Calculated properties

compound & space group & method & remark & formation energy from the elements [eV atom⁻¹] \\
\hline
PbGe4S2Te3 & Cm & SevenNet-l3i5 (machine-learned potential) & - & -0.19 \\
GeI$_{6}$Mn$_{2}$ & C2/m, no. 12 & r2SCAN+rVV10 & - & -0.93 \\
CoFe$_{9}$Pt$_{2}$ & C2/m, no. 12 & GGA-PBEsol & - & -0.02 \\
TaZn & P4/nmm & r2SCAN meta-GGA & - & 0.19 \\
BaFeO$_{6}$ScSr & F$\bar{4}$3m, no. 216 & r2SCAN+rVV10 & not the ground state & -2.84 \\
C$_{2}$Si$_{7}$Sn & Imm2, no. 44 & PET-OMat-S (machine-learned potential) & - & 0.26 \\
ZrPd2Sb & P63/mmc & MS-B86bl & - & -0.80 \\
Ir$_{5}$TaV$_{4}$ & P4/mmm, no. 123 & MACE-MPA-0 (machine-learned potential) & - & -0.51 \\
AuInMg$_{2}$S$_{4}$ & I$\bar{4}$2m, no. 121 & HSE06 hybrid DFT & - & -0.96 \\
Br$_{2}$Cl$_{2}$CuInTl & Cmcm, no. 63 & PET-MAD-S 1.6 (machine-learned potential) & - & -0.86 \\
AgHfTi & I4mm, no. 107 & r2SCAN meta-GGA & - & -0.07 \\
AuF$_{6}$V & R$\bar{3}$, no. 148 & TM & - & -2.12 \\
CuIn$_{3}$O & P4/mbm, no. 127 & GGA-PBEsol & - & -0.13 \\
yttrium monocarbide & P6$_{3}$/mmc, no. 194 & SevenNet-l3i5 (machine-learned potential) & - & 0.24 \\
Ag4Cl2IBr & Aem2 & HSE06 hybrid DFT & - & -0.56 \\
Hf2GaN & R3m & TM & doubtful: it includes the strain energy of another functional's geometry & -1.22 \\